{"compound": "B4P3As", "space_group": "R3m", "method": "PBEsol", "transverse speed of sound in a polycrystal [km/s]": 6.486, "elastic Debye temperature [K]": 924.6}
{"compound": "Nb3Cr", "space_group": "P6_3/mmc", "method": "PBEsol", "transverse speed of sound in a polycrystal [km/s]": 2.734, "elastic Debye temperature [K]": 359.7}
{"compound": "Zr3PtPdNiAl3", "space_group": "P-62c", "method": "MACE-MPA-0 (machine-learned potential)", "transverse speed of sound in a polycrystal [km/s]": 2.322, "elastic Debye temperature [K]": 301.0}
{"compound": "TaMnAl2", "space_group": "P4/mmm", "system": "at the lattice parameters of VMnAl2", "method": "PBEsol", "transverse speed of sound in a polycrystal [km/s]": 2.964, "elastic Debye temperature [K]": 416.8}
{"compound": "NbRu4Al3", "space_group": "I4/mmm", "method": "PET-MAD-S 1.6 (machine-learned potential)", "transverse speed of sound in a polycrystal [km/s]": 3.562, "elastic Debye temperature [K]": 490.2}
{"compound": "Sr2LaNbO6", "space_group": "C2/m", "method": "PBEsol", "transverse speed of sound in a polycrystal [km/s]": 2.880, "elastic Debye temperature [K]": 391.2}
{"compound": "Yb4Bi2O", "space_group": "I4/mmm", "method": "vdW-DF2", "transverse speed of sound in a polycrystal [km/s]": 1.794, "elastic Debye temperature [K]": 195.8}
{"compound": "BiNi2GaO6", "space_group": "R3", "method": "PBEsol", "transverse speed of sound in a polycrystal [km/s]": 2.805, "elastic Debye temperature [K]": 428.6}
{"compound": "Rh2BiAsS2", "space_group": "P2_1", "method": "PBEsol", "transverse speed of sound in a polycrystal [km/s]": 2.975, "elastic Debye temperature [K]": 379.1}
{"compound": "Al5GaNP3As2", "space_group": "Pm", "method": "r²SCAN", "transverse speed of sound in a polycrystal [km/s]": 3.987, "elastic Debye temperature [K]": 492.3}
{"compound": "MgCdTe2", "space_group": "Amm2", "method": "PBEsol", "transverse speed of sound in a polycrystal [km/s]": 1.375, "elastic Debye temperature [K]": 141.7}
{"compound": "Ru2VO6", "space_group": "Cmmm", "method": "PBEsol", "transverse speed of sound in a polycrystal [km/s]": 3.990, "elastic Debye temperature [K]": 618.0}
{"compound": "Pd6AlSb", "space_group": "Amm2", "method": "PET-OMAD-S (machine-learned potential)", "transverse speed of sound in a polycrystal [km/s]": 2.447, "elastic Debye temperature [K]": 331.2}
{"compound": "NaLi3PtO4", "space_group": "P1", "method": "MACE-MPA-0 (machine-learned potential)", "transverse speed of sound in a polycrystal [km/s]": 2.252, "elastic Debye temperature [K]": 325.6}
{"compound": "MnGeF6", "space_group": "P-1", "method": "r²SCAN", "transverse speed of sound in a polycrystal [km/s]": 2.568, "elastic Debye temperature [K]": 358.0}
{"compound": "TaCu", "space_group": "P4/nmm", "method": "r²SCAN", "transverse speed of sound in a polycrystal [km/s]": 1.774, "elastic Debye temperature [K]": 242.8}